Computed values

With GFN1-xTB (tight binding), we obtain for AlGa₃NAs₃ in Pm a softest optical mode frequency at q = 0 (negative if unstable) of 57.48 1/cm. With GGA-PBEsol, we obtain for ScSbO₃ in C2/m a softest optical mode frequency at q = 0 (negative if unstable) of -113.1 1/cm, a one-third of the trace of the high-frequency dielectric tensor of 5.797 and a n_∞ (orientational average) of 2.408. Calculations on Ag₂HgSiS₂Se₂ in C2 with PET-OMat-S (machine-learned potential) yield a softest optical mode frequency at q = 0 (negative if unstable) of 21.15 1/cm. With GGA-PBEsol, we obtain for ordered CdI₁.₅Cl₁.₅ in C2 (+2% (001) biaxial strain) a softest optical mode frequency at q = 0 (negative if unstable) of 20.81 1/cm, a one-third of the trace of the high-frequency dielectric tensor of 3.254 and a n_∞ (orientational average) of 1.804. With PET-OMat-S (machine-learned potential), we obtain for Pt₄SiP in R3̄m a softest optical mode frequency at q = 0 (negative if unstable) of 78.32 1/cm. With LDA, we obtain for CoBi in P6₃/mmc a softest optical mode frequency at q = 0 (negative if unstable) of 112.2 1/cm. Calculations on CsBeAs in P6₃/mmc with r²SCAN yield a softest optical mode frequency at q = 0 (negative if unstable) of 41.80 1/cm. Calculations on Mn₂C in I4/mcm (lattice fixed to that of Mn₂B) with GGA-PBEsol yield a softest optical mode frequency at q = 0 (negative if unstable) of -279.1 1/cm. Calculations on AuGa in P6̄m2 with GGA-PBEsol yield a softest optical mode frequency at q = 0 (negative if unstable) of 115.9 1/cm. With HSE06, we obtain for FeSi-type RuSi in P213 (+0.5% uniaxial strain along [110]) a softest optical mode frequency at q = 0 (negative if unstable) of 177.2 1/cm. With PET-OMat-S (machine-learned potential), we obtain for Ti2IrNi3 in R-3m a softest optical mode frequency at q = 0 (negative if unstable) of -55.89 1/cm. Calculations on InGaNAs in Pmc21 with PET-OMat-S (machine-learned potential) yield a softest optical mode frequency at q = 0 (negative if unstable) of 61.69 1/cm.